Calculated properties

DFT-PBE gives tetragonal LaAgV₂O₆ in #123 (at 4 gigapascals) a dilatation ΔV/V of -1.991 %.

DFT-r2SCAN gives hcp Mg in P63/mmc (at 8 GPa) a dilatation ΔV/V of -13.81 %.

DFT-r2SCAN predicts that trigonal PtNiAl₃ in #156 (at 8 gigapascals) has a dilatation ΔV/V of -4.579 %.

DFT-PBE predicts that tetragonal PbAl₂TiO₆ in #121 (at 5 gigapascals) has a dilatation ΔV/V of -3.025 %.

DFT-PBEsol gives tetragonal ordered Mg₀.₅Cd₀.₂₅Zn₀.₂₅O in #123 (at 12 gigapascals) a dilatation ΔV/V of -6.264 %.

DFT-PBEsol gives hexagonal MnMoN₂ in #187 (at 12 gigapascals) a dilatation ΔV/V of -3.314 %.

DFT-r2SCAN gives trigonal Ag₂CuSn in #156 (at 6 gigapascals) a dilatation ΔV/V of -6.054 %.

DFT-PBE gives Cu3Al3N2F6 in P-4m2 (at 4 GPa) a dilatation ΔV/V of -3.850 %.

DFT-PBE gives rhombohedral LaTaP₂Cl₂ in #166 (at 4 gigapascals) a dilatation ΔV/V of -5.971 %.

DFT-PBEsol gives rhombohedral AuSbO₂ in #166 (at 2.5 gigapascals) a dilatation ΔV/V of -2.331 %.

DFT-PBEsol gives alpha-GeTe in R3m (at 3 GPa) a dilatation ΔV/V of -5.536 %.

DFT-PBEsol predicts that InGaN2 in R-3m (at 16 GPa) has a dilatation ΔV/V of -6.606 %.

rev-vdW-DF2 gives trigonal ordered Si₁.₅Ge₀.₅C in #156 (at 4 gigapascals) a dilatation ΔV/V of -4.335 %.

DFT-PBE gives rhombohedral Pb₃HgMgTe₅ in #160 (at 6 gigapascals) a dilatation ΔV/V of -10.69 %.

DFT-PBEsol predicts that tetragonal SrAl₂ZrO₆ in #121 (at 10 gigapascals) has a dilatation ΔV/V of -4.525 %.

r²SCAN+rVV10 predicts that trigonal GaBNP in #156 (at 2 gigapascals) has a dilatation ΔV/V of -3.944 %.

DFT-PBE predicts that tetragonal W₂MoO₉ in #123 (at 10 gigapascals) has a dilatation ΔV/V of -3.990 %.

DFT-PBE gives hexagonal MoN in #194 (at 12 gigapascals) a dilatation ΔV/V of -3.151 %.

DFT-PBEsol predicts that trigonal Cd₅HgSe₆ in #164 (at 0.5 gigapascals) has a dilatation ΔV/V of -0.680 %.

DFT-PBEsol predicts that GaAlCO in P3m1 (at 5 GPa) has a dilatation ΔV/V of -3.199 %.

DFT-PBE predicts that hexagonal PdCo₂RuGe₂ in #187 (at 10 gigapascals) has a dilatation ΔV/V of -5.320 %.

DFT-PBE predicts that trigonal MnNbP₂ in #164 (at 4.5 gigapascals) has a dilatation ΔV/V of -2.839 %.

PBE+D3(BJ) predicts that hexagonal ordered W₀.₅Mo₀.₅NBr in #187 (at 15 gigapascals) has a dilatation ΔV/V of -10.07 %.

DFT-PBE predicts that tetragonal HfSe₂ in #137 (at 1 gigapascals) has a dilatation ΔV/V of -1.240 %.